HfO2 (hafnium oxide) (space group P4_2/nmc, tetragonal), (100) surface plane, 10.7 Å thick layer by PBEsol => surface formation energy 1.26 J/m²
C54 titanium digermanide (space group Fddd, orthorhombic), (010) surface plane, 4.3 Å thick layer by SevenNet-0 (machine-learned potential) => surface formation energy 0.91 J/m²
Li2AuGa (space group F-43m, cubic), (110) surface plane, 6.5 Å thick layer by LDA (remark: doubtful: it includes the strain energy of another functional's geometry) => surface formation energy 1.02 J/m²
Al2CoCu (space group P4/mmm, tetragonal), (110) surface plane, 8.0 Å thick layer by SevenNet-0 (machine-learned potential) => surface formation energy 1.34 J/m²
alpha-quartz silica, (10-10) surface plane, 15.9 Å thick layer by Tersoff (force field) => surface formation energy 2.52 J/m²; vs experiment: surface energy 1.03 J/m² (quartz, (10-10) face)
Au3CuIn2 (space group P4mm), (110) surface, 7.5 Å film by SevenNet-0 (machine-learned potential) => surface formation energy 0.36 J/m²
BeHg2Zn (space group P21), (001) surface, 6.3 Å film by PBE+D3(BJ) (remark: doubtful: it includes the strain energy of another functional's geometry) => surface formation energy 0.83 J/m²
LiOsO3 (lithium osmate) (space group R-3c, rhombohedral), (11-20) surface plane, 7.6 Å thick layer by r²SCAN+rVV10 => surface formation energy 1.68 J/m²
SiC (silicon carbide) (space group R-3m, rhombohedral), (11-20) surface plane, 10.8 Å thick layer by rev-vdW-DF2 (remark: doubtful: it includes the strain energy of another functional's geometry) => surface formation energy 2.74 J/m²; vs experiment: SiC (phase not stated): mean surface energy 2.8 J/m² (ceramic)
Ta2N (ditantalum nitride) (space group P-3m1, trigonal), (10-10) surface plane, 5.4 Å thick layer by LDA (remark: doubtful: it includes the strain energy of another functional's geometry) => surface formation energy 3.61 J/m²
MnFe2 (space group Cmmm), (010) surface, 8.0 Å film by PBE => surface formation energy 2.54 J/m²
RuCuAl4 (space group I422, tetragonal), (100) surface plane, 5.9 Å thick layer by PET-OMAD-S (machine-learned potential) => surface formation energy 1.85 J/m²
In3NAs2 (space group Imm2, orthorhombic), (100) surface plane, 4.0 Å thick layer by MACE-MPA-0 (machine-learned potential) => surface formation energy 0.37 J/m²
Si2CGe (space group P3m1, trigonal), (11-20) surface plane, 6.8 Å thick layer by PBEsol => surface formation energy 0.46 J/m²
Ta2Nb2C3 (space group R3m, rhombohedral), (11-20) surface plane, 7.8 Å thick layer by PBE (remark: doubtful: it includes the strain energy of another functional's geometry) => surface formation energy 3.32 J/m²
CoCu (space group C2/m, monoclinic), (100) surface plane, 14.4 Å thick layer by MEAM (force field) => surface formation energy 1.49 J/m²
PtSn4 (space group Ccce, orthorhombic), (001) surface plane, 9.6 Å thick layer by r2SCAN => surface formation energy 0.64 J/m²
Fe3Co2Ni (space group Cmmm, orthorhombic), (010) surface plane, 11.7 Å thick layer by PBE => surface formation energy 2.30 J/m²
Ta2O5 (tantalum pentoxide) (space group Cmmm, orthorhombic), (010) surface plane, 19.5 Å thick layer by PBE (remark: doubtful: it includes the strain energy of another functional's geometry) => surface formation energy 0.54 J/m²
PdNiGeSi (space group Pmc2_1, orthorhombic), (010) surface plane, 17.7 Å thick layer by MACE-MPA-0 (machine-learned potential) => surface formation energy 1.40 J/m²
GaAlNP (space group P3m1), (11-20) surface, 3.5 Å film by PBE+D4 (remark: doubtful: it includes the strain energy of another functional's geometry) => surface formation energy 0.69 J/m²
RuNi (space group R-3m, rhombohedral), (10-10) surface plane, 5.2 Å thick layer by r2SCAN (remark: doubtful: it includes the strain energy of another functional's geometry) => surface formation energy 2.72 J/m²
Ni2In3 (space group P-3m1, trigonal), (0001) surface plane, 10.5 Å thick layer by LDA => surface formation energy 1.30 J/m²
ScAu2 (space group I4/mmm, tetragonal), (001) surface plane, 13.2 Å thick layer by r2SCAN (remark: doubtful: it includes the strain energy of another functional's geometry) => surface formation energy 1.62 J/m²